Calculated properties

## Mn4Ru2SiGe (space group P-4m2, tetragonal)
PBEsol results
remark: doubtful
magnetic moment per atom: 0.50 Bohr magnetons per atom

## Ge2STe (space group Pm, monoclinic)
PBE results
theoretical largest gap near EF: 0.216 eV
theoretical energy gap between occupied and unoccupied states: 0.216 eV

## Al3P2As (space group P3m1, trigonal), (11-20) surface, slab thickness = 3.9 Å
HSE06@PBE results
theoretical lowest direct band-gap energy E_dir: 3.051 eV

## Al, (110) film, about 10 Å thick, with Cu for the outermost Al
PBEsol results
work function: 4.34 eV